| compound | space group | theory | result |
|---|---|---|---|
| rhombohedral K3La3ZrSe8 | R-3m, no. 166 | r²SCAN+rVV10 | effective mass of holes in the a–b plane 0.79 m0; hole effective mass along [001] 5.9 m0 |
| hexagonal Ti4GaSiN2 | P-6m2, no. 187 | r2SCAN | Si 3p orbital occupancy per atom 2.9; Si 3p-band center vs. E_F (occupied states) -3.82 eV; N 2p orbital occupancy per atom 4.1; N 2p-band center vs. E_F (occupied states) -5.67 eV |
| Sn3SeS2 | C2/c | r²SCAN+rVV10 | Sn 5s orbital occupancy per atom 1.9; Sn 5s-band center vs. E_F (occupied states) -6.35 eV; Sn 5p orbital occupancy per atom 1.7; Se 4p orbital occupancy per atom 4.5; Se 4p-band center vs. E_F (occupied states) -3.84 eV; S 3p orbital occupancy per atom 4.6 |
| K3NbSe4 | Pnma | r²SCAN+rVV10 | electron density-of-states effective mass 2.7 m0; effective density of states in the conduction band at room temperature 1.1e+20 per cm³; energy offset of the second conduction band from the first 0.00 eV; m_h* 2.0 m0; m*_DOS,h 1.8 m0; N_v at room temperature 6.2e+19 per cm³ |
| monoclinic C9H13N5O5 | P2_1, no. 4 | r²SCAN+rVV10 | volume per atom 9 Å^3/atom |
| Li5IrO6 | C2/m | r2SCAN | formation energy per atom -1.7 eV atom⁻¹ |
| tetragonal V4Fe4Ir5 | I4/m, no. 87 | r2SCAN | nearest-neighbour V–Ir distance 2.56 Å; nearest-neighbour V–Fe distance 2.57 Å |
| orthorhombic CoRu5Al6 | Immm, no. 71 | r2SCAN | plasma frequency 4.40 eV; rms Fermi velocity ⟨v_F²⟩^(1/2) 3.43 ×10⁵ m/s; ρ_0 × λ 10.1 ×10⁻¹⁶ Ω m²; smallest principal plasma frequency 4.21 eV; ω_p,max 4.69 eV; best-axis ρλ 9.52 ×10⁻¹⁶ Ω m² |